Computed values

When a Zn atom (neighbours O at 1.94, 2.04 and 2.06 Å; nearest metal Ga at 2.76 Å; 1.94 Å from the defect) at an O vacancy (charge +1; the missing O was bonded to 1 Ga and 2 Zn; nearest metals Ga at 1.6 Å, Zn at 1.9 Å, Ga at 3.0 Å, Zn at 3.2 Å and Ga at 3.7 Å) in low-density non-crystalline InGaZnO4 (mass density 5.53 g/cm³) is calculated with DFT-r2SCAN (remark: not checked against measurements; a learned potential made the glass; the isotropic part lacks core polarization; this form is never the stable one in HSE06), the isotropic ⁶⁷Zn hyperfine coupling is 331 MHz, the principal ⁶⁷Zn hyperfine value (smallest in size) is 320 MHz, the principal ⁶⁷Zn hyperfine value (middle in size) is 322 MHz and the principal ⁶⁷Zn hyperfine value (largest in size) is 351 MHz.